Simulation summary

When the reaction S-S + HCl → S-Cl + H-S of one molecule with one S-S bond in amorphous GeS2 (lowest found in a search over such bonds) is calculated with r2SCAN on r2SCAN+rVV10 geometries (remark: barely checked against measurements; a learned potential made the glass; probably about 0.2 eV too low, to judge by coupled cluster on molecules; the molecule may have easier ways to react; a higher saddle may lie on the way), the reaction barrier measured from the free molecule and the empty glass is 1.34 eV.